Within PET-OMAD-S+D3(BJ) (machine-learned potential), tetragonal germanium dioxide (+0.8% strain applied along the [110] axis) is found to have an E_strained − E_unstrained of 0.787 meV/atom and a uniaxial tensile stress (negative in compression) of 3.356 GPa. Al2NP (space group Pmn21) (+1.5% biaxial strain in the (001) plane) was studied in rMS-RPBEl, where its E_strained − E_unstrained equals 5.723 meV/atom and its mean in-plane normal stress in the tension-positive convention equals 4.115 GPa. trigonal PbLaSbO6 (space group P312) (-1% equibiaxial strain in (11-20)) was studied in SCAN, where its E_strained − E_unstrained equals 1.524 meV/atom and its mean in-plane normal stress in the tension-positive convention equals -1.747 GPa. Be2SnSiAs4 (space group I-4) (+0.8% biaxial strain in the (110) plane) was studied in DFT-PBEsol, where its E_strained − E_unstrained equals 1.325 meV/atom and its mean in-plane normal stress in the tension-positive convention equals 1.296 GPa. ilmenite-type ZnSiO3 (space group R-3) (-0.75% uniaxial strain along [1-100]) was studied in MS1, where its E_strained − E_unstrained equals 0.419 meV/atom and its uniaxial tensile stress (negative in compression) equals -1.929 GPa. Within DFT-PBEsol, SrBiAsO6 (space group P312) (-2.4% biaxial strain in the (0001) plane) is found to have an E_strained − E_unstrained of 14.24 meV/atom and a mean in-plane normal stress in the tension-positive convention of -6.816 GPa. cubic AlN (aluminum nitride) (space group F-43m) (shear strain of +2.4% between the [001] and [110] directions) was studied in DFT-PBEsol, where its E_strained − E_unstrained equals 3.372 meV/atom and its τ equals 4.293 GPa. Within SevenNet-l3i5+D3(BJ) (machine-learned potential), monoclinic CaClI (space group C2/m) (uniaxial [001] strain of +3%, laterally clamped) is found to have an E_strained − E_unstrained of 2.798 meV/atom and a uniaxial tensile stress (negative in compression) of 0.865 GPa. Within MACE-MPA-0 (machine-learned potential), orthorhombic AgNb5 (space group Cmmm) (-1.5% strain applied along the [100] axis) is found to have an E_strained − E_unstrained of 1.251 meV/atom and a uniaxial tensile stress (negative in compression) of -1.462 GPa. AlB2-type yttrium disilicide (+1.2% strain applied along the [1-100] axis) was studied in SCAN+rVV10 (remark: doubtful), where its E_strained − E_unstrained equals -3.353 meV/atom. monoclinic HgZnMgO3 (space group P2/m) (uniaxial [001] strain of +2%, laterally clamped) was studied in DFT-PBEsol, where its E_strained − E_unstrained equals 5.065 meV/atom and its uniaxial tensile stress (negative in compression) equals 6.761 GPa. Within DFT-PBEsol, rhombohedral AlScN2 (space group R-3m) (shear strain of +2.25% between the [1-100] and [11-20] directions) is found to have an E_strained − E_unstrained of 2.719 meV/atom and a τ of 3.982 GPa.